DFT results

compound	symmetry	case	method	volume change [%]
tetragonal HfZr₂TiO₈	P4̄2m	pressurized to 5 GPa	DFT-PBEsol	-2.046